Calculations on orthorhombic SrPd2P4 in #70 with r2SCAN meta-GGA yield a worst-axis resistivity scaling figure of merit ρ0 × λ of 30.5 ×10⁻¹⁶ Ω m².

With r2SCAN meta-GGA, we obtain for triclinic molybdic anhydride in #2 a NN Mo–O separation of 1.72 angstrom.

With r2SCAN meta-GGA, we obtain for Y5Ga2Sn in I4/mcm a plasma frequency ωp of 1.69 eV, an rms band velocity at the Fermi level of 2.22 ×10⁵ m/s, a product of resistivity and mean free path of 41.6 ×10⁻¹⁶ Ω m², a min. plasma freq. of 1.67 eV, a maximum plasma frequency of 1.72 eV and a resistivity–mean free path product along the best axis of 39.6 ×10⁻¹⁶ Ω m².

Calculations on orthorhombic TiMo5 in #65 with r2SCAN meta-GGA yield an average net Bader charge per Ti atom of 1.17 e and an average net Bader charge per Mo atom of -0.23 e.

Calculations on triclinic Ca2CrF8 in #2 with r2SCAN+U yield a hole effective mass mh* at 16° to the [101] axis of 17 mₑ and a mh at 25° to the (100) plane normal of 31 mₑ.

With r2SCAN+rVV10, we obtain for rhombohedral aluminium monotelluride in #160 an effective hole mass parallel to the ab plane of 1.4 mₑ and a hole effective mass along [001] of 0.17 mₑ.

Calculations on monoclinic Ag2AuGa8 in #12 with r2SCAN meta-GGA yield a distance between nearest gallium atoms of 2.58 angstrom, a NN Au–Ga separation of 2.61 angstrom and a NN Ag–Ga separation of 2.75 angstrom.

With r2SCAN meta-GGA, we obtain for LaYPdPt in Amm2 a modulus of rigidity (G) of 27.5 GPa, a Young's modulus (Y) of 74.7 GPa, a Poisson's ratio (μ) of 0.36, a ρ_calc of 9.25 g/cm3, a bulk modulus −V(∂P/∂V) of 87.9 GPa and a universal anisotropic index of 0.40.